{"compound": "Zr3GaO(010)", "space_group": "Cmcm", "method": "r²SCAN", "vacuum work function [eV]": 3.51}
{"compound": "CaRh2Si2(001)", "space_group": "I4/mmm", "method": "PBEsol", "vacuum work function [eV]": 2.52}
{"compound": "Ir2GeTe(110)", "space_group": "Pmc21", "method": "r2SCAN+rVV10", "vacuum work function [eV]": 4.66}
{"compound": "TiPt4Zn2Al(001)", "space_group": "P4/mmm", "method": "PBEsol", "vacuum work function [eV]": 4.24}
{"compound": "Ga4SnSb3(102)", "space_group": "I-42m", "method": "r²SCAN", "vacuum work function [eV]": 4.69}
{"compound": "Nd3MoCr2B12", "space_group": "C2/m", "system": "(111) surface", "method": "r²SCAN", "vacuum work function [eV]": 3.56}
{"compound": "Hf3MoAl2", "space_group": "P-3m1", "system": "(10-10) surface", "method": "r²SCAN", "vacuum work function [eV]": 3.83}
{"compound": "PtAsSe(100)", "space_group": "P213", "method": "r2SCAN+rVV10", "vacuum work function [eV]": 5.04}
{"compound": "BaGe3", "space_group": "P63/mmc", "system": "(10-10) surface", "method": "r²SCAN", "vacuum work function [eV]": 2.11}
{"compound": "KCu2Te2", "space_group": "I4/mmm", "system": "(001) surface", "method": "r²SCAN", "vacuum work function [eV]": 1.90}
{"compound": "WRe2C2(10-11)", "space_group": "P63/mmc", "method": "r²SCAN", "vacuum work function [eV]": 5.04}
{"compound": "Pt3In2S2", "space_group": "R-3m", "system": "(0001) surface", "method": "r²SCAN", "vacuum work function [eV]": 4.63}